Formula; Symmetry; Method; Formation energy [eV/atom]
Ba4Mo3Se7; Fm-3m; DFT-r2SCAN; -1.50